Calculations on ZrTaTi2Si4 (Pmm2) (at 3 GPa) with GGA-PBE yield a density of states within about 0.2 eV of the Fermi level of 0.538 states/eV per atom.
Calculations on Ta2Nb3CN4 (Amm2) with GGA-PBE yield a density of states within about 0.2 eV of the Fermi level of 0.324 states/eV per atom.
Calculations on ThAl (Cmcm) with r²SCAN yield a density of states within about 0.2 eV of the Fermi level of 0.941 states/eV per atom, a mean Fermi velocity of 3.662 10⁵ m/s, a shear modulus (Hill average) of 39.83 GPa, a Young's modulus (Hill average) of 100.9 GPa, a Poisson's ratio (Hill average) of 0.267 and a longitudinal speed of sound in a polycrystal of 3.959 km/s.
With GGA-PBE, we obtain for Pb4SiC3 (P3m1) (at 4 GPa) a density of states within about 0.2 eV of the Fermi level of 0.301 states/eV per atom.
With GGA-PBE, we obtain for Ni2AsBr (P-6m2) a density of states within about 0.2 eV of the Fermi level of 0.796 states/eV per atom and a mean Fermi velocity of 2.880 10⁵ m/s.
With WC, we obtain for a free-standing 2D crystal of titanium diselenide (TiSe2) a density of states within about 0.2 eV of the Fermi level of 0.274 states/eV per atom and a mean in-plane Young's modulus of the sheet of 64.27 N/m.
Calculations on TiTaC2 (R-3m) (+0.5% biaxial strain in the (0001) plane) with GGA-PBE yield a density of states within about 0.2 eV of the Fermi level of 0.296 states/eV per atom and a mean Fermi velocity of 6.738 10⁵ m/s.
Calculations on Fe3AlH (Pm-3m) with LDA yield a density of states within about 0.2 eV of the Fermi level of 0.740 states/eV per atom, a spin polarisation near the Fermi level of -84.71 % and a largest spin moment on one atom of 2.116 μB.